Formula  Symmetry  Case  Theory  E_surf [J m-2]
FrNdCdPo2Te  Cmcm  (011) surface  r2SCAN+rVV10  0.40
Be4SiC3  I-4m2  (116) surface  r2SCAN  2.14
ScVIr5SnB2  Pmc2_1  (011) surface  r2SCAN  1.78
L10 NiPd  -  (100) surface  r2SCAN  1.85
Mn4Pd2Cu2N  I4/mmm  (001) surface  r2SCAN  1.45
YAlB4  Cmmm  (001) surface  r2SCAN  1.96
AgCrS2  P6_3mc  (10-10) surface  r2SCAN  0.59
Cu3AsTe4  Cm  (20-1) surface  r2SCAN+rVV10  0.32